| crystal | space group | case | functional | remark | result |
|---|---|---|---|---|---|
| Si3N4 | - | N recoil, single run in a 182-atom β-Si3N4 supercell at 0 K, 46.9 eV primary knock-on atom on a threefold axis with 3 Si nearest neighbours, launched roughly 3° off [10-10], 6° from head-on with one of them, on a line missing the Si atom 1.7 Å ahead by 0.2 Å | r2SCAN molecular dynamics | - | distance of the struck atom from its site (at 26.35 fs) 0.88 Å; distance of the struck atom from its site (at 39.68 fs) 1.37 Å; distance of the struck atom from its site (at 59.2 fs) 1.69 Å; distance of the struck atom from its site (at 88.4 fs) 1.68 Å; distance of the struck atom from its site (at 129.92 fs) 1.79 Å; distance of the struck atom from its site (at 194.41 fs) 2.17 Å |
| GaP | F-43m | P recoil, single 20.6 eV recoil along [-0.2 -1 -0.57] in a 144-atom cell at 0 K, 4-fold Ga coordination, launched 29° from the vector to a bonded neighbour, initial line of flight passing 1.1 Å from the Ga atom 2.1 Å ahead | r2SCAN molecular dynamics | may be off, as a trajectory didn't conserve energy well | distance of the struck atom from its site (at 436.98 fs) 2.12 Å; distance of the struck atom from its site (at 654.2 fs) 2.47 Å; distance of the struck atom from its site (at 977.69 fs) 2.31 Å |
| ordered In0.5Ga0.5As | - | Ga recoil, CuAu-ordered ZB, knock-on atom with 4 As neighbours, 144-atom box at 0 K, near-[100] recoil (≈3° off), 51° off the nearest bond, undeflected path passing 1.9 Å from the As atom 4.5 Å ahead, single 17.2 eV recoil run | r2SCAN molecular dynamics | - | distance of the struck atom from its site (at 650.26 fs) 5.68 Å |
| Sb2Te3 | - | recoiling Sb atom, tetradymite structure, bonded to 6 Te, 140-atom cell at 0 K, at r2SCAN+rVV10's lattice, kicked about 3° off [000-1], 49° from pointing at a bonded neighbour, on a line that passes 2.3 Å from the Sb atom 4.0 Å ahead, one trajectory after a recoil of 5.76 eV | r2SCAN molecular dynamics | - | distance of the struck atom from its site (at 76.64 fs) 1.76 Å; distance of the struck atom from its site (at 114.14 fs) 2.08 Å; distance of the struck atom from its site (at 174.14 fs) 2.34 Å; distance of the struck atom from its site (at 256.64 fs) 2.55 Å; distance of the struck atom from its site (at 384.14 fs) 2.76 Å; distance of the struck atom from its site (at 579.14 fs) 2.72 Å |
| AlF3 | - | recoiling F atom, α-AlF3 structure, bonded to 2 Al, 176-atom cell at 0 K, kicked about 3° off [-1010], 78° from pointing at a bonded neighbour, on a line that passes 0.2 Å from the F atom 3.4 Å ahead, one trajectory after a recoil of 20.6 eV | r2SCAN molecular dynamics | - | distance of the struck atom from its site (at 340.92 fs) 3.32 Å |
| HfO2 | - | O recoil, 192-atom baddeleyite supercell (monoclinic, a < b < c, β = 99°) at 0 K, recoiling atom bonded to 4 Hf, launched along [1 0.58 -0.25] 31° away from a bonded-neighbour direction, passing the O atom 2.8 Å ahead at 1.0 Å, one trajectory, recoil energy 35.7 eV | r2SCAN molecular dynamics | - | distance of the struck atom from its site (at 2.71 fs) 0.56 Å; distance of the struck atom from its site (at 3.8 fs) 0.77 Å; distance of the struck atom from its site (at 5.49 fs) 1.08 Å; distance of the struck atom from its site (at 8.7 fs) 1.53 Å; distance of the struck atom from its site (at 12.39 fs) 1.96 Å; distance of the struck atom from its site (at 18.52 fs) 2.60 Å |
| Si2N2O | - | Si recoil, sinoite, lattice a > b > c, PKA coordinated by 3 N + 1 O, 200 atoms, T = 0 K, launched ≈3° off [001], 12° off the direction to a bonded neighbour, its line missing the Si atom 4.8 Å ahead by 0.2 Å, E_PKA = 22.6 eV, one trajectory | r2SCAN molecular dynamics | - | distance of the struck atom from its site (at 37 fs) 0.90 Å; distance of the struck atom from its site (at 56.86 fs) 0.58 Å; distance of the struck atom from its site (at 84.09 fs) 0.12 Å; distance of the struck atom from its site (at 122.68 fs) 0.27 Å; distance of the struck atom from its site (at 185.84 fs) 0.12 Å |
| BN | F-43m | B recoil, 117 eV PKA bonded to 4 N, 184-atom supercell, 0 K, recoil along [0.27 -0.77 1], 48° from the direction to a bonded neighbor, impact parameter 0.6 Å relative to the B atom 2.5 Å ahead, single trajectory | r2SCAN molecular dynamics | - | distance of the struck atom from its site (at 1.98 fs) 0.89 Å; distance of the struck atom from its site (at 2.99 fs) 1.33 Å; distance of the struck atom from its site (at 4.57 fs) 1.97 Å; distance of the struck atom from its site (at 6.99 fs) 2.76 Å; distance of the struck atom from its site (at 10.09 fs) 3.69 Å; distance of the struck atom from its site (at 15.13 fs) 4.77 Å |